Calculated properties

Task: estimate the r2SCAN+rVV10 result for the (10-10) surface of Hf2Pd3In (P-3m1) (12.0 Å film).
Answer: density of states within about 0.2 eV of the Fermi energy 0.603 states/eV per atom

Task: estimate the HSE result for a (100)-oriented V5Al3 surface (I4/mmm, tetragonal) (d_slab = 5.5 Å).
Answer: density of states within about 0.2 eV of the Fermi energy 0.624 states/eV per atom

Task: estimate the LDA result for a (110)-oriented BaCd surface (Pm-3m, cubic) (d_slab = 11.7 Å).
Answer: density of states within about 0.2 eV of the Fermi energy 0.907 states/eV per atom

Q: What does HSE give for MnPtGe (P-6m2, hexagonal)?
A: The density of states within about 0.2 eV of the Fermi energy is 0.259 states/eV per atom, the spin polarization near EF is -19.98 % and the largest local spin magnetic moment μ_spin is 4.247 μ_B.

Q: What does r²SCAN give for the (010) surface of TaPd6Cu5 (Cmmm) (11.8 Å film)?
A: The density of states within about 0.2 eV of the Fermi energy is 0.309 states/eV per atom.

Q: What does LDA give for a (001)-oriented TiNi2Cu surface (Pmmn, orthorhombic) (d_slab = 13.1 Å)?
A: The density of states within about 0.2 eV of the Fermi energy is 0.631 states/eV per atom.

Q: What does r2SCAN+rVV10 give for a (11-20)-oriented Ti3NbC2N2 surface (R3m, rhombohedral) (d_slab = 7.6 Å)?
A: The density of states within about 0.2 eV of the Fermi energy is 0.403 states/eV per atom.

Task: estimate the GGA-PBEsol result for Ta2Nb2CN (P3m1, trigonal).
Answer: density of states within about 0.2 eV of the Fermi energy 0.379 states/eV per atom, VRH shear modulus G 126.8 GPa, Hill Young's modulus EH 327.3 GPa, elastic stiffness constant C11 458.4 GPa, elastic stiffness constant C12 152.6 GPa and elastic stiffness constant C13 166.8 GPa

Task: estimate the GGA-PBEsol result for RuRhAl2 (Fm-3m).
Answer: density of states within about 0.2 eV of the Fermi energy 0.300 states/eV per atom and mean magnitude of the group velocity on the Fermi surface 7.856 10⁵ m/s

Task: estimate the r2SCAN+SOC result for a (010)-oriented SrRu2Ge2 surface (Fddd, orthorhombic) (d_slab = 7.8 Å).
Answer: density of states within about 0.2 eV of the Fermi energy 0.645 states/eV per atom

Task: estimate the HSE result for a (10-11)-oriented MgZr2 surface (C2/m, monoclinic) (d_slab = 13.7 Å).
Answer: density of states within about 0.2 eV of the Fermi energy 0.637 states/eV per atom

Q: What does HISS give for a (100)-oriented VRh2Ga surface (I4/mmm, tetragonal) (d_slab = 3.9 Å)?
A: The density of states within about 0.2 eV of the Fermi energy is 0.170 states/eV per atom, the spin polarization near EF is -40.02 % and the largest local spin magnetic moment μ_spin is 2.178 μ_B.

Q: What does HSE give for a (001)-oriented Sc6Rh5Ge surface (Immm, orthorhombic) (d_slab = 6.8 Å) (remark: doubtful)?
A: The density of states within about 0.2 eV of the Fermi energy is 0.322 states/eV per atom.

Q: What does GGA-PBEsol give for a (001) film of Mg2Pd2Ga3 (about 12 Å thick (on the ordered crystal's own axes))?
A: The density of states within about 0.2 eV of the Fermi energy is 0.359 states/eV per atom.

Task: estimate the r2SCAN+D3(BJ) result for a (010)-oriented YNb2O6 surface (C2/m, monoclinic) (d_slab = 5.7 Å).
Answer: density of states within about 0.2 eV of the Fermi energy 0.264 states/eV per atom

Q: What does r²SCAN give for the (11-20) surface of Ta3Ru4Al (R-3m) (4.4 Å film)?
A: The density of states within about 0.2 eV of the Fermi energy is 0.630 states/eV per atom.

Task: estimate the HISS result for a (100)-oriented Pd7AlGe2 surface (I4/mmm, tetragonal) (d_slab = 8.0 Å).
Answer: density of states within about 0.2 eV of the Fermi energy 0.251 states/eV per atom

Q: What does HSE03 give for a slab model of the (11-20) surface of Ba2AgSi (roughly 9 angstroms thick, using the ordered phase's crystallographic axes) (remark: doubtful: a missing or small moment may come from starting with too little spin, or none)?
A: The density of states within about 0.2 eV of the Fermi energy is 0.583 states/eV per atom.

Task: estimate the HSE result for the (100) surface of BaPd5Ga2 (Immm) (9.9 Å film).
Answer: density of states within about 0.2 eV of the Fermi energy 0.246 states/eV per atom

Q: What does rev-vdW-DF2 give for a sheet of Ta2BSe2 (R-3m) (3 layers)?
A: The density of states within about 0.2 eV of the Fermi energy is 0.343 states/eV per atom.

Task: estimate the r²SCAN result for a (10-11)-oriented Ti8Ta6Al surface (R-3, rhombohedral) (d_slab = 11.8 Å).
Answer: density of states within about 0.2 eV of the Fermi energy 1.113 states/eV per atom

Q: What does N12 give for RhCo5Ni (R3m, rhombohedral)?
A: The density of states within about 0.2 eV of the Fermi energy is 1.307 states/eV per atom, the spin polarization near EF is -49.97 % and the largest local spin magnetic moment μ_spin is 1.654 μ_B.

Task: estimate the r²SCAN result for SrRuGa (P4/nmm, tetragonal).
Answer: density of states within about 0.2 eV of the Fermi energy 0.601 states/eV per atom

Q: What does r²SCAN give for a slab model of the (110) surface of Ir4Zn5 (~11 Å thick ({100} of the parent cubic lattice), outermost Zn replaced by Ga)?
A: The density of states within about 0.2 eV of the Fermi energy is 0.624 states/eV per atom.

Task: estimate the LDA result for a (10-10)-oriented MnCoGe surface (P6_3/mmc, hexagonal) (d_slab = 7.0 Å).
Answer: density of states within about 0.2 eV of the Fermi energy 0.895 states/eV per atom, spin polarization near EF -16.72 % and largest local spin magnetic moment μ_spin 2.599 μ_B

Task: estimate the HSE result for a (110)-oriented RuRhAlSi surface (F-43m, cubic) (d_slab = 8.3 Å).
Answer: density of states within about 0.2 eV of the Fermi energy 0.318 states/eV per atom

Q: What does r2SCAN+rVV10 give for ordered LaAs0.5Sb0.5 (P6_3/mmc, hexagonal)?
A: The density of states within about 0.2 eV of the Fermi energy is 0.097 states/eV per atom.

Q: What does r²SCAN give for a (010)-oriented BaIn2Ga surface (Amm2, orthorhombic) (d_slab = 5.0 Å)?
A: The density of states within about 0.2 eV of the Fermi energy is 0.565 states/eV per atom.

Task: estimate the HSE result for a slab model of the (001) surface of Ta3Mo4 (~11 Å thick ({100} of the parent cubic lattice), outermost Mo replaced by W).
Answer: density of states within about 0.2 eV of the Fermi energy 0.953 states/eV per atom

Task: estimate the GGA-PBEsol result for a (110)-oriented Ti3Cu2Ga surface (P4/mmm, tetragonal) (d_slab = 7.9 Å).
Answer: density of states within about 0.2 eV of the Fermi energy 1.287 states/eV per atom

Q: What does r²SCAN give for the (010) surface of Ta4CN (C2/m) (6.2 Å film)?
A: The density of states within about 0.2 eV of the Fermi energy is 0.696 states/eV per atom.

Task: estimate the vdW-DF2 result for a (110)-oriented Zr3Ti2Ag surface (P4/mmm, tetragonal) (d_slab = 8.7 Å).
Answer: density of states within about 0.2 eV of the Fermi energy 1.560 states/eV per atom